Calculated properties

gaseous nPrCOOH⁺, doublet, rearranged, cation of: butyric acid by ωB97X-D3(BJ) => distance between the closest pair of carbon and hydrogen atoms 1.095 angstrom, shortest C-C distance 1.490 Å, distance between the closest pair of carbon and oxygen atoms 1.278 angstrom, distance between the closest pair of oxygen and hydrogen atoms 0.980 angstrom
amorphous In2O3, In atom (neighbours O at 2.08, 2.12, 2.14, 2.20, 2.30 and 2.35 Å; nearest metal In at 3.04 Å; 4.64 Å from the defect) at an O vacancy (charge +1; the missing O was bonded to 3 In; nearest metals In at 2.0 Å, In at 2.1 Å, In at 2.5 Å, In at 3.4 Å and In at 3.7 Å) by LAK on r2SCAN geometries (remark: a learned potential made the glass; this form is never the stable one in HSE06) => s-channel spin population in the atom's projector augmented-wave sphere 0.001 electrons, p-electron spin moment of the atom within its PAW sphere -0.001 electrons, d-projected spin population within the atomic PAW sphere 0.000 electrons
CHOH* → COH* + H* on the Sc/Si-terminated ScSi(010) surface (lattice constants c < a < b) by harmonic transition-state theory on rev-vdW-DF2 (remark: this method missed its lab check on barriers) => log10 of the forward rate constant in s⁻¹ at 200 °C 4.6, log10 of the forward rate constant in s⁻¹ at 300 °C 6.1, log10 of the forward rate constant in s⁻¹ at 400 °C 7.2
aqueous reaction of H3PO4 with Si(NHSiH3)F2–NHSiH3 (a molecular model of silicon nitride) to cleave the Si–N linkage, 3 further explicit waters, etchant at 1 mol/L, associative path by LC-ωPBE-D3(BJ)/SMD//B3LYP-D4 (remark: this method missed its lab check; the change with temperature is unreliable; ωB97M-V's Si-N barriers are far below those from measured etch rates) => lg(k/s⁻¹) per bond from Eyring theory at 80 °C and c(etchant) = 1 mol/L 5.9, lg(k/s⁻¹) per bond from Eyring theory at 160 °C and c(etchant) = 1 mol/L 5.3
H-terminated Si(111) with one H per top-layer Si atom, etch step Cl2(g) → Cl (on a further Si) + Cl (on a further Si), with the surface's Si-Si and Si-Si parted (the first reaction of Cl2 near the Si-Si back bond of (*Si)SiCl3; once the site has reacted with 2 HCl), 1.15 nm² cell by r2SCAN+rVV10 => ZPE correction to the activation energy from the adsorbed state -0.05 eV, ZPE correction to the transition-state energy (vs. separated reactants) -0.04 eV, zero-point correction to the adsorption energy before reaction 0.01 eV, change in zero-point energy from the separated reactants to the product 0.02 eV
an adlayer of OH on Si-terminated IrSi(011) (axes b < a < c), 1.57 nm² cell by rev-vdW-DF2 (remark: not checked against measurements; the surface itself rearranges; at best metastable in rev-vdW-DF2; lies above a mixture of thinner and denser layers in rev-vdW-DF2; may be far too high, as forms that rebuild the surface were set aside) => ΔEf per adsorbate at 7.6 nm^-2 vs. H2O(g) and H2(g), mean -0.88 eV
(111) surface of platinum carrying 0.9 Cl per nm² on the terrace, etch step *Pt + *Cl → PtCl(g) (the Pt is an adatom, and takes Cl from the terrace), 1.07 nm² cell by r2SCAN+rVV10 (remark: its electronic state is in doubt; the saddle may be that of another motion) => Bader charge of the reacting Cl at the TS -0.39 e
alpha-quartz silicon(IV) oxide [P3_221], defect pair of a Cu interstitial and Si-site Al, charge +1, spin 1/2, about C1 symmetry, nucleus: O with 1 Si at 1.64 Å, 1 Al at 1.81 Å and 1 Cu at 1.86 Å, 1.86 Å from the atom with the most spin by HSE06 => atomic p spin population ρp (PAW sphere) 0.061 electrons
hydroxylated m-ZrO2(-111), bridging OH coverage 4.5 nm⁻², reaction O-H* + Ru(EtCp)2 → O-Ru(EtCp)* + EtCpH (Ru(EtCp)2 = bis(ethylcyclopentadienyl)ruthenium) at a full inhibitor layer of acetylacetone (enol) (bound by Hacac + OH* → C5H7O2* + H2O; 3.0 per nm²), less one molecule per cell,, 1.33 nm² cell, gas at 10 Pa by transition-state theory on HSE06-D3(BJ)//r2SCAN+rVV10 (remark: not checked against measurements; no saddle was found; the products lie above the transition state; the reference layer relaxed to a lower form; with estimated vibrations) => log10 of the reaction probability at 250 °C -18.3
monoclinic gallium sesquioxide, Ga-site W, on the Ga site with 6 O neighbours at a mean 2.00 Å, net spin 0 μB at charge +3 and 1 μB at charge +2 by HISS (remark: such barriers missed their lab check, and real ones can be far lower) => nonradiative electron capture barrier in the Marcus approximation, charge state +3 before capture 0.63 eV
bare (0001)-oriented cobalt surface, Mo atom (bonded to 6 C, and to 2 Co of the surface) of intact adsorbed Mo(CO)6, coverage 1.19 per nm² by r2SCAN ΔSCF on r2SCAN+rVV10 geometries (remark: its lab check passed, but had no case like this; its calibration, in a metal, may not carry over; at best metastable, as a reacted form is lower; less sure for a transition metal in a compound) => Mo 3d5/2 XPS peak position on a Fermi-referenced binding-energy scale calibrated with one measured line 227.86 eV
corundum (aluminum(III) oxide), defect pair of an O vacancy defect and Al-site La, charge 0 by r2SCAN (remark: the vacancy's electrons may be shared out unevenly) => Bader atomic charge at a single O site (distance to defect centre: 4.5 Å) -1.67 e, Bader atomic charge at a single O site (distance to defect centre: 4.9 Å) -1.66 e
regular B-N bond near the interface of h-BN on monolayer WSe2, 1.9 Å into the h-BN from interface 1, total charge 0, reaction: among the atoms of B-N + H2, a step that breaks H-H and forms B-H and N-H by HSE06+D3(BJ) (remark: one path at one site in one model; a more direct path may be much lower; may include a change elsewhere in the stack; not checked against measurements) => forward reaction barrier 1.81 eV, backward barrier 0.51 eV
the reaction cyclo[C(CH2CH3)(O)CHCHCHCHCH]* → CH3CH2C(O)CHCHCHCHCH* on Mo(110) by rev-vdW-DF2 (remark: not checked against measurements) => energy of reaction with all species adsorbed separately -0.47 eV
SiH3(NMe2) adsorbed on bare cubic TaN(100), distorted, coverage 0.65 per nm², intact by r2SCAN+rVV10 (remark: this method missed its lab check; the thin slab distorts; the surface is metastable, as it has a lower form) => binding energy to the surface (negative if bound) -2.36 eV
reaction Ru(cyclo[CH2CHCHCHCHCH])(PhEt)* → Ru(PhEt)* + cyclo[CH2CHCHCHCHCH]* on Ru(10-15), PhEt: ethylbenzene by r2SCAN+rVV10//rev-vdW-DF2 (remark: this method puts whole depositions too far uphill) => energy of reaction with all species adsorbed separately -0.90 eV
monoclinic (P21/c) Hf0.5Zr0.5O2 with uncompensated vacancies on 1.56% of the O sites, clamped to the polar phase's (001) plane at +2% biaxial strain, in its own lowest orientation, one quasi-random Hf16Zr16O63 cell by r2SCAN (remark: not checked against measurements) => pseudocubic lattice parameter, shortest axis 5.148 angstrom, intermediate pseudocubic lattice constant 5.153 angstrom, max(apc, bpc, cpc) 5.369 angstrom
4H-SiC (P63mc) doped with indium to 1.3×10²¹ cm⁻³ (2.78% of the carbon sites), periodic array of neutral dopants, site beside 4 Si (hexagonal), at the undoped r2SCAN lattice, site symmetry 3m, no spin-orbit coupling by LAK on r2SCAN geometries (remark: not checked against measurements; another form is close in energy, and other methods may prefer it) => theoretical mean energy of the second-lowest minority-spin impurity band in the gap (above the valence band edge) 1.79 eV, theoretical bottom of the second-lowest minority-spin impurity band in the gap (above the valence band edge) 1.43 eV, theoretical top of the second-lowest minority-spin impurity band in the gap (above the valence band edge) 2.52 eV, filling of the second-lowest minority-spin impurity band in the gap 81 %, share on In of the second-lowest minority-spin impurity band in the gap 33 %, fraction of the second-lowest minority-spin in-gap impurity band localized on the neighbors of In 29 %
gaseous WCl5(NHMe2), name: pentachloro(dimethylamine)tungsten by ωB97X-D3(BJ) => ZPE correction 2.841 eV
a shorted capacitor of wurtzite Al0.67Sc0.33N (0001) between Pt(111) electrodes, 8 cation planes thick, ordered alloy with zigzag chains of the rarer cation, fcc Pt strained to fit the film, abrupt single-domain model by r2SCAN+rVV10 (remark: not checked against measurements) => zero-field out-of-plane polarisation of the structure at the film centre, referenced to the layered hexagonal structure 108.1 μC/cm², D (mid-film) 109.1 μC/cm², through-thickness strain in the middle of the film relative to bulk strained to the same in-plane lattice 0.2 %, bulk ⟨Δz⟩ (mean out-of-plane polar cation–anion offset) 0.50 angstrom
Cr interstitial impurity inside a free-standing trigonal-prismatic (2H) MoS2 monolayer by rev-vdW-DF2 (remark: the same atoms are lower as another defect; its spin or shape changed in this method; such values missed their lab check) => transition level ε(1+/0) measured from the VBM 0.19 eV, transition level ε(1+/0) measured down from the CBM 1.54 eV, ε(+1/0) − E_vac -5.97 eV, transition level ε(0/1-) measured from the VBM 1.73 eV, transition level ε(0/1-) measured down from the CBM 0.00 eV, ε(0/-1) − E_vac -4.43 eV
interstitial H at the coincidence interface of tetragonal MoSi2(110) with β-Si3N4(0001), one solute atom per 0.53 nm², matched at 3:1 surface cells, rotated by 29.9°, Si3N4 strained by 3.1% and 2.8% by RPBE (remark: the same calculation in r2SCAN missed its lab check; an idealized interface, with no sites tried inside the Si3N4; the fracture surfaces are metastable; includes a transfer of charge that parted faces wouldn't have) => ΔW_sep per solute atom (Rice-Wang), solute on the Si3N4 fracture surface, negative for embrittlement -0.72 eV
gas-phase reaction InCp + HF → InF + CpH by ωB97M-V//PBE0-D3(BJ) (remark: not checked against measurements) => ΔrH(298 K) 8.8 kJ/mol, ΔGr at 298 K and 1 bar 2 kJ/mol, ΔGr at 500 K and 1 bar -3 kJ/mol, ΔGr at 700 K and 1 bar -6 kJ/mol
third transition state in the aqueous cleavage of the B-O bond of B(OH)2-OSi(OH)3 (a cluster model of borosilicate glass) by water (helped by H3PO4), 3 further explicit waters, etchant at 1 mol/L, associative path; at this point: B-O breaks by ωB97M-V/SMD//B3LYP-D4 => B-O WBO (bond to leaving group) 0.36, net atomic charge of the boron centre from intrinsic atomic orbitals 0.92 e, intrinsic atomic orbital (IAO) charge of the departing oxygen -0.82 e